Calculated properties

* Ga2PoS4 in I4/m: r²SCAN hole effective mass mh* in the (001) plane 1.2 m0, hole effective mass along c 1.0 m0
* SrRuO4 in I41/a: r²SCAN hole effective mass mh* in the (001) plane 16 m0, hole effective mass along c 4.8 m0
* SrHgGa2Cl8 in R-3: r²SCAN+rVV10 hole effective mass mh* in the (001) plane 6.0 m0
* Ra2SrPoO6 in R-3: r²SCAN hole effective mass mh* in the (001) plane 4.3 m0, hole effective mass along c 3.8 m0
* rucklidgeite (PbBi2Te4): r²SCAN+rVV10 hole effective mass mh* in the (001) plane 0.18 m0, hole effective mass along c 1.3 m0
* Li5HF4 in R-3m: r²SCAN hole effective mass mh* in the (001) plane 1.1 m0
* Li3Y2NpTe6 in C2/m: r²SCAN+rVV10 valence-band hole effective mass at an angle of 8° to the reciprocal axis a* 0.38 m0, hole effective mass along b 1.2 m0, effective mass of holes at 8° to the c-axis 1.5 m0
* Ag3PTe4 in Pmn2_1: r²SCAN+rVV10 mh* along a 0.13 m0, hole effective mass along b 0.91 m0, hole effective mass along c 1.3 m0
* Cu2TeI4 in I4/m: r²SCAN+rVV10 hole effective mass mh* in the (001) plane 4.5 m0, hole effective mass along c 0.70 m0
* Dy(IO3)3 in P2_1/c: r²SCAN effective mass of holes at 3° to the c-axis 2.1 m0, valence-band hole effective mass at an angle of 3° to the reciprocal axis a* 6.2 m0, hole effective mass along b 7.7 m0
* C15H13ClNO2PSe in P-1: r²SCAN+rVV10 hole effective mass mh* at 10° from [100] 3.7 m0, hole mass mh at 10 degrees from [01−1] 7.7 m0, hole mass mh at 14 degrees from [011] 30 m0
* Cd2MnPaO6 in P-1: r²SCAN+U effective mass of holes at 12° to the ac-plane normal 0.68 m0, hole mass mh at 11 degrees from [10−1] 4.5 m0, hole mass mh at 7 degrees from [101] 9.0 m0
* CsCuCl3 in P6_122: r²SCAN+rVV10 hole effective mass mh* in the (001) plane 11 m0, hole effective mass along c 16 m0
* Ga2Ge2O7 in C2/m: r²SCAN hole effective mass mh* at 37° from [100] 1.5 m0, hole effective mass along b 2.9 m0, hole mass 37° off the ab-plane normal 4.6 m0
* Rb3YSc2Se6 in C2/m: r²SCAN+rVV10 mh* along a 0.47 m0, hole effective mass along b 0.48 m0, mh* (⊥ ab plane) 4.0 m0
* K2NbSi6O15 in P-1: r²SCAN mh* along a 8.5 m0
* C2H10GaN in C2/c: r²SCAN+rVV10 effective mass of holes at 7° to the c-axis 4.1 m0, hole effective mass along b 4.8 m0, valence-band hole effective mass at an angle of 7° to the reciprocal axis a* 21 m0
* HgNpGeI6 in P312: r²SCAN+rVV10 hole effective mass mh* in the (001) plane 1.6 m0, hole effective mass along c 1.2 m0
* Cs2Hg3Br8 in C2/m: r²SCAN+rVV10 hole effective mass along b 1.6 m0, effective mass of holes at 2° to the c-axis 2.8 m0, valence-band hole effective mass at an angle of 2° to the reciprocal axis a* 33 m0
* Sr3Mn2N4 in Pnna: r²SCAN hole effective mass along b 1.0 m0, hole effective mass along c 1.8 m0, mh* along a 3.1 m0
* Ba6Bi3P in P21/c: r²SCAN+rVV10 hole effective mass along b 2.6 m0, hole effective mass along c 2.7 m0, effective mass of holes normal to the (100) plane 3.4 m0
* C38H34N6 in P-1: r²SCAN+rVV10 hole mass mh at 18 degrees from [01−1] 0.61 m0, hole mass mh at 18 degrees from [1−10] 21 m0
* VCrAl in C2/m: r²SCAN hole effective mass along b 1.5 m0, valence-band hole effective mass at an angle of 5° to the reciprocal axis a* 2.0 m0, effective mass of holes at 5° to the c-axis 6.1 m0
* Al2Se3 in I41md: r²SCAN+rVV10 hole effective mass mh* in the (001) plane 0.74 m0, hole effective mass along c 3.4 m0